| Formula | Space group | Case | Method | Remark | Result |
|---|---|---|---|---|---|
| low quartz (SiO2) | - | gold dopant on a silicon site (Au_Si), charge -2, spin 1/2, about C1 symmetry, nucleus: O with 2 Si at 1.61 to 1.62 Å, 3.49 Å from the atom with the most spin | DD-PBE0 on HSE06 geometries | - | isotropic hyperfine interaction with the oxygen-17 nucleus -3.40 MHz; ¹⁷O anisotropic HFCC A_aniso (A∥ = A_iso + 2A_aniso) -0.86 MHz; ¹⁷O CQ -5.52 MHz; Voronoi atomic spin population ρ 0.011 electrons |
| corundum (Al2O3) | - | iron dopant on an aluminum site (Fe_Al), charge -1, spin 2, about C1 symmetry, nucleus: O with 3 Al at 1.80 to 1.91 Å and 1 Fe at 2.01 Å, 2.01 Å from the atom with the most spin | DD-PBE0 on HSE06 geometries | - | isotropic hyperfine interaction with the oxygen-17 nucleus -9.22 MHz; ¹⁷O anisotropic HFCC A_aniso (A∥ = A_iso + 2A_aniso) -1.97 MHz; ¹⁷O CQ 2.16 MHz; Voronoi atomic spin population ρ 0.043 electrons |
| monoclinic HfO2 | - | vacancy-titanium pair (V_O–Ti_Hf), charge -1, spin 1/2, on the O site with 3 Hf at a mean 2.08 Å, about C1 symmetry, nucleus: O with 3 Hf at 2.10 to 2.22 Å and 1 Ti at 2.19 Å, 2.19 Å from the atom with the most spin | r2SCAN on HSE06 geometries | in a test radical the isotropic part was over 25% off the all-electron value | isotropic hyperfine interaction with the oxygen-17 nucleus 1.78 MHz; ¹⁷O anisotropic HFCC A_aniso (A∥ = A_iso + 2A_aniso) 2.11 MHz |
| HfSiO4 | I41/amd | interstitial H next to interstitial H, charge -1, spin 1/2, about C2 symmetry, nucleus: O with 1 Si at 1.63 Å and 2 Hf at 2.16 to 2.22 Å, 2.4 Å from the atom with the most spin, mean of 2 alike | DFT-HSE06 | this charge is never the stable one | isotropic hyperfine interaction with the oxygen-17 nucleus -22.7 MHz; ¹⁷O anisotropic HFCC A_aniso (A∥ = A_iso + 2A_aniso) -3.71 MHz; ¹⁷O CQ -2.94 MHz; η_EFG 0.81; Voronoi atomic spin population ρ 0.023 electrons; PAW-sphere s spin population of the atom 0.003 electrons |